Calculated properties

DFT-PBE gives a neutral C interstitial in Mg3ZnN (R-3m) (40-atom cell) an electronic DOS in a window of about ±0.4 eV centered on the Fermi energy of 0.319 states/eV per atom.
DFT-r2SCAN predicts that ullmannite NiSbS has an electronic DOS in a window of about ±0.4 eV centered on the Fermi energy of 0.455 states/eV per atom.